DFT results

1. α-quartz SiO2(0001) with 9.7 geminal silanols per nm², surface O atom (bonded to Si, and to O of the adsorbate; 1.8 Å below the adsorbate-free surface's top heavy atom) beside adsorbed atomic O, coverage 0.70 per nm²: r²SCAN+rVV10 (remark: at best metastable, as a reacted form is lower; a bond of the surface opens) bond length O-Si 1.66 Å, bond length O-O (to the adsorbate) 1.49 Å